* monoclinic zirconia [P2₁/c, monoclinic], complex of Ga at the Zr position and Cl at the O position (Ga_Zr–Cl_O), charge -1, spin 1/2, on the O site with 3 Zr at a mean 2.09 Å, about C1 symmetry, nucleus: Ga with 5 O at 1.90 to 2.11 Å and 1 Cl at 2.34 Å, part of the defect, 4.63 Å from the atom with the most spin: PBEsol on HSE06 geometries (remark: this charge is never the stable one; the sign means little, as η is near 1) C_Q(⁶⁹Ga) -14.1 MHz
* m-hafnium oxide, complex of a H interstitial defect and Sc at the Hf position (Hᵢ–Sc_Hf), charge 0: r2SCAN Bader partial charge q on one oxygen atom lying 5.3 Å from the defect center -1.35 e
* a bilayer of ZrSSe (Se-Zr-S from the bottom) on SnSe2 in AbC BaC stacking, sites lettered from the bottom, anions in capitals, strained to a common lattice: rev-vdW-DF2 (remark: not checked against measurements) out-of-plane potential difference (top minus bottom, in vacuum) -36.0 mV, rigid-layer shear (C) mode frequency 16.3 cm⁻¹, ω_LBM (rigid layers) 31.4 cm⁻¹
* aqueous-phase Si–N bond cleavage of Si(SiH₃)₃–NHSiH₃ (Si-rich nitride cluster) by H₃PO₄, 3 further explicit waters, etchant at 1 mol/L, direct path with no adduct: r2SCAN-D4/SMD//B3LYP-D4 (remark: this method missed its lab check; the change with temperature is unreliable; rough, as its top isn't a saddle; ωB97M-V's Si-N barriers are far below those from measured etch rates) log10 of the Eyring rate constant per bond (s⁻¹) at 80 °C and 1 M etchant 1.5, log10 of the Eyring rate constant per bond (s⁻¹) at 160 °C and 1 M etchant 1.8